Ba3CdIn2 (P-3m1) by r²SCAN → width of the hyperbolic range of photon energy 0.00 eV, chroma C* 3, lightness L* 84, redness a* -2, yellowness b* 2, least plasma energy over polarisations 3.74 eV
Lu2Pd2In (P4/mbm) by r²SCAN → width of the hyperbolic range of photon energy 0.00 eV, chroma C* 3, lightness L* 77, redness a* 0.00, yellowness b* 3, least plasma energy over polarisations 3.32 eV
KThSe₄ (#65) by r²SCAN+rVV10 → width of the hyperbolic range of photon energy 2.65 eV, chroma C* 8, lightness L* 72, redness a* -3, yellowness b* 8, least plasma energy over polarisations 0.05 eV
WCoP₂ (#194) by r²SCAN → width of the hyperbolic range of photon energy 0.00 eV, chroma C* 6, lightness L* 73, redness a* 6, yellowness b* -2, least plasma energy over polarisations 4.03 eV
Nb₃GeC (#63) by r²SCAN → width of the hyperbolic range of photon energy 0.00 eV, chroma C* 4, lightness L* 78, redness a* 1, yellowness b* 4, least plasma energy over polarisations 2.79 eV
2H-silver nickel oxide (#194) by r²SCAN → width of the hyperbolic range of photon energy 0.23 eV, chroma C* 7, lightness L* 62, redness a* 0.00, yellowness b* -7, least plasma energy over polarisations 2.05 eV
Mo₂IrB₂ (#127) by r²SCAN → width of the hyperbolic range of photon energy 0.00 eV, chroma C* 2, lightness L* 79, redness a* 0.00, yellowness b* -2, least plasma energy over polarisations 2.65 eV
SrRhSn2 (Cmcm) by r²SCAN → width of the hyperbolic range of photon energy 0.00 eV, chroma C* 1, lightness L* 69, redness a* 1, yellowness b* -1, least plasma energy over polarisations 3.49 eV
Mg₅Hg₃Sb (#193) by r²SCAN → width of the hyperbolic range of photon energy 0.00 eV, chroma C* 1, lightness L* 91, redness a* 1, yellowness b* 0.00, least plasma energy over polarisations 4.24 eV
1T-vanadium(IV) sulfide (#164) by r²SCAN → width of the hyperbolic range of photon energy 0.00 eV, chroma C* 16, lightness L* 71, redness a* -6, yellowness b* 15, share of sunlight that a flat surface absorbs 59 %
Pd₅AgSe (#123) by r²SCAN → width of the hyperbolic range of photon energy 0.00 eV, chroma C* 3, lightness L* 80, redness a* 3, yellowness b* 0.00, least plasma energy over polarisations 4.22 eV
CaGa (Cmcm) by r²SCAN → width of the hyperbolic range of photon energy 0.70 eV, chroma C* 6, lightness L* 79, redness a* 5, yellowness b* 4, least plasma energy over polarisations 2.35 eV